{"formula": "hydroxylated α-Al2O3(0001), with 15.3 bridging OH per nm²", "case": "reaction O-GaMe2* + H2O → O-GaMe(OH)* + CH4 (co-reactant's ligand exchange; following O-H* + GaMe3 → O-GaMe2* + CH4; the grafted Ga is bonded to one O and one OH of the surface), 1.37 nm² cell", "xc": "HSE06-D3(BJ)//r²SCAN+rVV10", "remark": "not checked against measurements", "final-state energy with the by-product desorbed, referenced to the isolated reactants [eV]": -0.71, "reaction energy ΔE at the best site sampled, with reactants and products at infinite separation [eV]": -1.08, "reaction energy ΔEr before product desorption, referenced to the separated reactants [eV]": -0.95, "desorption energy E_des of the gaseous product [eV]": 0.24}
{"formula": "0.5 ML O(3-fold hollow)/W(110)-(2×1)", "case": "surface W atom (bonded to O and 10 W, and to O of the adsorbate; 1.2 Å below the adsorbate-free surface's top heavy atom) beside the adsorbed product of the step MeOH → OMe* + H* (MeOH dissociates at a bond to H), adsorbate coverage of 0.88 per nm²", "xc": "RPBE ΔSCF on r²SCAN+rVV10 geometries", "remark": "its lab check passed, but had no case like this; the product may have lower forms", "W 4f7/2 binding energy (referenced to the Fermi level, calibrated to one measured line) [eV]": 31.70, "XPS chemical shift of W 4f7/2 from the substrate component [eV]": 0.31}
{"formula": "the aqueous cleavage of the Mo-O bond of MoO2(OH)-OMoO2OH (a cluster model of MoO3) by acid hydrolysis with H3O⁺", "case": "4 further explicit waters, etchant at 1 mol/L, hydrolysis", "xc": "ωB97M-V/SMD//B3LYP-D4", "remark": "this method missed its lab check; includes the metal's uptake of water; the metal may hold too few waters; forms with a further bridge, which can be much lower, were left out", "electronic complexation energy (reactant complex minus separated reactants) [kJ mol⁻¹]": -73.2, "electronic activation energy ΔE‡ for breaking the Mo–O bond, referenced to infinitely separated reactants [kJ mol⁻¹]": -36.2, "ΔEel(separated reactants → product complex) [kJ mol⁻¹]": -53.5}
{"formula": "NiAl", "sg": "Pm3̄m, No. 221", "case": "Cr_Ni, element-rich limits at μi = μi(pure element) or where a vacancy formation energy reaches zero, other compounds neglected", "xc": "PBEsol on r²SCAN geometries", "remark": "not checked against measurements", "solution energy of Cr under Ni-rich conditions, relative to bulk Cr [eV]": 1.92, "solution energy of Cr under Al-rich conditions, relative to bulk Cr [eV]": 0.80}
{"formula": "non-polar orthorhombic Hf₀.₅Zr₀.₅O₂ (space group Pbcn) co-doped with 6.25 cat.% Sr and 12.5 cat.% Nb", "case": "relaxed lattice parameters and positions (zero stress), one Hf₁₃Zr₁₃Nb₄Sr₂O₆₄ SQS, no configurational averaging", "xc": "r²SCAN+rVV10", "remark": "not checked against measurements", "ΔE vs. Pca2_1 [meV per formula unit]": 43.9}
{"formula": "InAs (F-43m) with Sb on 6.25% of the As sites (1.1×10²¹ cm⁻³)", "case": "periodic array of neutral dopants, at the undoped r2SCAN+rVV10 lattice", "xc": "r²SCAN", "remark": "not checked against measurements", "direction-averaged linear strain of the lattice at zero stress [%]": 0.450, "Δa/a per unit doping concentration [Å³]": 4.05, "calculated band gap change due to dopant-induced lattice strain alone [eV]": -0.074}
{"formula": "amorphous Ga-Zn mixed oxide with a molar Ga-to-Zn ratio of 2:1", "case": "O atom (bonded to 2 Ga and 2 Zn; 3.72 Å from the defect) at an O vacancy with one H 3.5 Å away (charge -1; as H on metal; the missing O was bonded to 2 Ga and 1 Zn; the metals nearest to the vacant site are Ga at 1.3 Å, Ga at 1.8 Å, Zn at 2.1 Å, Ga at 3.2 Å and Ga at 3.5 Å)", "xc": "r²SCAN", "remark": "not checked against measurements; a learned potential made the glass; metals trap two of the electrons; without the cell's charged background, about 0.2 eV higher per unit of positive charge; with the core hole its sign may differ", "initial-state O 1s binding energy relative to the average for oxygen in the defect-free film [eV]": 0.23, "O 1s binding energy shift in the initial-state approximation, relative to the same atom without the defect [eV]": -0.11}
{"formula": "Al₂O₃/Ga-terminated GaAs(001)", "case": "O atom (bonded to 1 Al at 1.78 Å and 2 Ga at 1.87 to 2.08 Å; 2.1 Å from the defect's centre; 0.4 Å into the amorphous Al2O3 from the interface) at a Ga dangling bond (backed by two As and one O) (charge -1; 0.1 Å into the GaAs from the interface) in a stack", "xc": "HSE", "remark": "one small model of the interface", "ground-state intrinsic atomic orbital charge q_IAO of O [e]": -0.82}
{"formula": "amorphous In-Ga mixed oxide with a molar In-to-Ga ratio of 3:1", "case": "O atom (bonded to 4 In; 3.89 Å from the defect) at an O vacancy with one H 3.2 Å away (charge -1; as H on metal; the missing O was bonded to 4 In; the metals nearest to the vacant site are In at 1.8 Å, In at 1.8 Å, In at 2.4 Å, In at 3.8 Å and In at 3.8 Å)", "xc": "r²SCAN", "remark": "such values missed their lab check; a learned potential made the glass; metals trap two of the electrons, and in HSE06 such forms are almost never as stable as charge +1; the sign means little, as η is near 1", "¹⁷O quadrupole coupling constant (C_Q) [MHz]": 2.17, "quadrupolar asymmetry parameter ηQ": 0.90}
{"formula": "PtCl₂(CO)₂ adsorbate on the Si-terminated (011) surface of PtSi (axis setting b < a < c) precovered with 17.7 Pt atoms per nm²", "case": "cell cross-section 1.58 nm^2", "xc": "optB88-vdW//rev-vdW-DF2", "remark": "the same calculation in rev-vdW-DF2 missed its lab check on clean surfaces; the surface itself rearranges; an adsorbed state may be short-lived", "adsorbate binding energy (negative = attractive) [eV]": -2.78}
{"formula": "zinc-blende InP", "sg": "F-43m", "case": "interstitial P, charge 0, Cs symmetry", "xc": "r²SCAN", "P–P bond length at the defect (64-site supercell, single k-point) [Å]": 2.135, "net μ_spin [μ_B]": 1}
{"formula": "β-Ga2O3 (C2/m) with Ta on 2.5% of the Ga sites (9.5×10²⁰ cm⁻³)", "case": "periodic array of neutral dopants, site beside 6 O, at the undoped r2SCAN lattice, site symmetry m, no spin-orbit coupling", "xc": "r²SCAN", "remark": "the same calculation in HSE06 missed its lab check", "absorption-edge blueshift of the pristine host in the rigid-band approximation (RBA) at equivalent electron doping [eV]": 1.048, "optical mass m_opt of the unperturbed host bands filled to the same electron concentration [m_0]": 0.426, "unscreened plasmon energy of the undoped host at matched electron density in the rigid-band approximation (RBA) [eV]": 1.76}
{"formula": "formation of CuOI and N₂ from CuI and N₂O by gas-phase O-atom transfer", "xc": "transition-state theory with Eckart tunneling on PW6B95-D3(BJ)//ωB97X-D3(BJ)", "remark": "the same calculation in ωB97M-V missed its lab check on rates; spin-contaminated; a lower saddle may exist; needs a change of spin, so may be far slower; a far lower saddle may exist", "common logarithm of the limiting high-pressure second-order rate constant in cm³/(molecule·s) at 100 °C via the singlet pathway": -28.9, "common logarithm of the limiting high-pressure second-order rate constant in cm³/(molecule·s) at 200 °C via the singlet pathway": -25.3, "common logarithm of the limiting high-pressure second-order rate constant in cm³/(molecule·s) at 300 °C via the singlet pathway": -23.0, "common logarithm of the limiting high-pressure second-order rate constant in cm³/(molecule·s) at 400 °C via the singlet pathway": -21.3}
{"formula": "boundary diffusion of Cl along the Σ5 (001) TGB in face-centered cubic Rh", "xc": "r²SCAN", "remark": "this method missed its lab check", "energy barrier for migration along [310] of the pair formed by Cl on a Rh site and a Rh vacancy [eV]": 1.62, "energy barrier for migration along [1̄30] of the pair formed by Cl on a Rh site and a Rh vacancy [eV]": 1.64}
{"formula": "zincblende SiC", "case": "Coᵢ, in the energetically most favorable arrangement on its migration route", "xc": "GGA-PBEsol", "remark": "not checked against measurements", "charge-state +1 relaxation volume, Fermi level pinned to the valence band edge [Å³]": 8.9, "relaxation volume for q = +1, EF at the CBM [Å³]": 8.3}
{"formula": "amorphous In-Zn mixed oxide with a molar In-to-Zn ratio of 2:1", "case": "Zn atom (neighbours O at 1.92, 1.93 and 1.94 Å; nearest metal In at 2.83 Å; 2.1 Å from the defect) at an O vacancy (charge +2; the missing O was bonded to 2 In and 2 Zn; nearest metals Zn at 2.1 Å, In at 2.4 Å, Zn at 2.5 Å, In at 2.7 Å and In at 3.2 Å)", "xc": "HSE06 ΔSCF on r²SCAN geometries", "remark": "not checked against measurements; a learned potential made the glass; without the cell's charged background, about 0.2 eV higher per unit of positive charge", "Zn 2p BE shift vs. mean Zn BE of the defect-free film [eV]": 0.74}
{"formula": "NO/Mo(110) with 2.3 acac nm⁻² preadsorbed", "case": "1.75 nm² cell, acac: acetylacetonate", "xc": "rev-vdW-DF2", "remark": "the layer has a lower arrangement that the search missed", "net QTAIM charge on the adsorbate [e]": -1.42, "change in work function due to adsorption [eV]": 0.05, "highest harmonic vibrational frequency of the adsorbate [cm^-1]": 720}
{"formula": "a free-standing (100) film of 7 cation layers cut from rock salt (Fm-3m) MgO", "case": "3×3 cell, bare, doped with 1 Zn for Mg per 79 Å² cell, dopants in the second cation layer", "xc": "PBEsol on r²SCAN+rVV10 geometries", "remark": "the same calculation in r2SCAN+rVV10 missed its lab check", "ΔE_seg from the slab center, negative if favorable [eV per Zn]": -0.042}
{"formula": "zero-bias junction of w-AlN(0001) with Ti-terminated TiN(111) on both sides", "case": "8 cation planes thick, rock-salt TiN strained to fit the film, abrupt single-domain model, with 1/3 N removed for each outermost cation at its top interface, polarized toward the top interface", "xc": "TASK on r²SCAN+rVV10 geometries", "remark": "not checked against measurements; sensitive to spin; sensitive to spin in the reference capacitor", "top-interface n-type SBH change from its stoichiometric value [eV]": -0.64}
{"formula": "hydroxylated monoclinic HfO2(-111), with 2.3 terminal OH and 2.3 bridging OH per nm²", "case": "band of the Si-O stretch of O bonded to three Hf and Si (mixed with the bend of OH bonded to two Hf; 2 modes per cell) at the reacting site after the step O-H* + Si2Cl6 → O-Si(SiCl3)Cl2* + HCl (SiCl3 = trichlorosilyl), 1.3 nm² cell", "xc": "rev-vdW-DF2", "remark": "not checked against measurements; the product may have lower forms", "infrared intensity per cell for polarization perpendicular to the surface [km/mol]": 34}
{"formula": "As vacancy in the interfacial region between Al₂O₃ and the In-terminated InAs(001) substrate", "case": "InAs side of interface 1 (upper cation-terminated (001) face, against Al₂O₃), 2.0 Å deep, coordinated by 4 In", "xc": "HSE", "remark": "one site in one model; a metastable level; a nearby site is lower; a lower state of another sort isn't counted; includes a wider rearrangement of the stack; the defect moves or rebonds away from this site; not converged with the cell's size; this method missed its lab check; includes rebonding", "vertical transition level relative to the valence band maximum of InAs, q = +1 → +2 [eV]": -0.27, "E_relax after vertical transition (+1 → +2) [eV]": 0.30, "ΔQ between the relaxed geometries of charge states +2 and +1 [amu^½ Å]": 5.8}
{"formula": "Nb", "case": "Sc_Nb", "xc": "r²SCAN", "remark": "the same calculation in PBEsol missed its lab check", "Ω_rel [Å³]": 4.0, "strain derivative of the formation energy under tensile biaxial strain in the (110) plane [meV/%]": -21, "slope of defect formation energy vs. axial tensile strain, uniaxial stress in the [100] direction [meV/%]": -13}
{"formula": "elementary step Ir(acac)3* → Ir(acac)2* + acac* on Ir(211) with 5.5 CH₃ nm⁻² preadsorbed", "case": "1.82 nm² cell, acac: acetylacetonate", "xc": "harmonic transition-state theory on RPBE//rev-vdW-DF2", "remark": "may be too fast, as any rise to the separated fragments isn't counted", "base-10 logarithm of the reaction probability per incident gas molecule at 300 °C, if not blocked by the layer": -62.2}
{"formula": "excess Ir atom in non-crystalline GeO₂", "case": "charge q = -1, EF − E_VBM = Eg/2, mean of the per-cell minimum-energy sites", "xc": "PBEsol on r²SCAN geometries", "remark": "not checked against measurements; a learned potential made the glass", "solution energy with bulk iridium as the reference state [eV]": 3.80, "solution energy relative to a free Ir atom [eV]": -4.57}